DFT results

optB88-vdW//rev-vdW-DF2 run on cyclic CCCHCHCHCH adsorbed on the Mo(111) surface (remark: the same calculation in rev-vdW-DF2 missed its lab check) finished: energy of formation from CH4(g) and H2(g) = 5.15 eV